First-principles data

BaZrIn6 (space group P4/mmm) / revPBE / ΔHf: -0.23 eV/atom
CuCo2 (space group P-6m2) / MACE-MPA-0 (machine-learned potential) / ΔHf: 0.08 eV/atom
Ti3Ta2Ru4Cu (space group P4mm) / PBE (remark: doubtful: it includes the strain energy of another functional's geometry) / ΔHf: -0.46 eV/atom
Al3GaB2N6 (space group P1) / PET-MAD-S 1.6+D3(BJ) (machine-learned potential) / ΔHf: -1.27 eV/atom
AgCu2Sn (space group Pm) / PBE / ΔHf: 0.04 eV/atom
ordered AlP0.75As0.25 (space group I-42m) / PBEsol / ΔHf: -0.54 eV/atom
SnSrTa2O6 (space group P4/mmm) / PBE / ΔHf: -2.48 eV/atom
CsK2Mn2O4 (space group Fddd) / PBE+U / ΔHf: -1.70 eV/atom
ordered AlP0.5As0.5 (space group R3m) / PBE / ΔHf: -0.56 eV/atom
rock-salt SrSe (space group Fm-3m) / PBEsol / ΔHf: -2.07 eV/atom; vs measured: formation enthalpy -385.8 kJ/mol, or -1.999 eV/atom (298 K)
ReSSe (space group R3m) / PBE+D3(BJ) / ΔHf: -0.25 eV/atom
Pb5Si3C4 (space group Pm) / revTPSS (remark: doubtful: it includes the strain energy of another functional's geometry) / ΔHf: 0.85 eV/atom
Y2GaN3 (space group I4/mmm) / PBEsol / ΔHf: -1.17 eV/atom
Cd3Zn3STe5 (space group Cm) / PBEsol / ΔHf: -0.41 eV/atom
HgZn5S6 (space group P3m1) / PBE / ΔHf: -0.71 eV/atom
Sr2CdP2 (space group Ibam) / PBE / ΔHf: -0.86 eV/atom
PbZn5SeTe5 (space group P3m1) / WC (remark: doubtful: it includes the strain energy of another functional's geometry) / ΔHf: -0.36 eV/atom
ordered Ti0.5Hf0.5C (space group P4/mmm) / PBE / ΔHf: -0.89 eV/atom
TaVO5 (space group I4mm) / PBE / ΔHf: -2.42 eV/atom
Lu12Fe2Pb3 (space group I4/mmm) / PBE / ΔHf: -0.23 eV/atom
TiMo2SnS8 (space group C2/m) / r2SCAN / ΔHf: -0.78 eV/atom
HfWN2 (space group P3m1) / PBEsol (remark: doubtful) / ΔHf: -0.77 eV/atom
ordered YAlGe0.75Si0.25 (space group Amm2) / PBEsol / ΔHf: -0.72 eV/atom
ordered HfS1.5Se0.5, atomically thin sheet / PBE / ΔHf: -1.53 eV/atom